{"formula": "monoclinic Hg3S8Zn5", "sg": "Pm, monoclinic", "case": "neutral V_Hg (site 1 of 3), periodic cell with 32 atoms", "xc": "EV93", "remark": "doubtful: the moment doesn't fit the electron count, so bands are partly filled on this k-mesh", "net spin magnetization integrated over the cell [Bohr magnetons]": 0.891, "maximum atom-resolved spin moment [Bohr magnetons]": 0.209}